Sr8Bi5Sb (space group I-4) | r2SCAN+rVV10 | plasma frequency: 1.72 eV | rms Fermi velocity: 2.21 ×10⁵ m/s | resistivity times mean free path: 41.6 ×10⁻¹⁶ Ω m² | lowest plasma frequency: 1.70 eV | highest plasma frequency: 1.73 eV | resistivity times mean free path along best axis: 40.9 ×10⁻¹⁶ Ω m²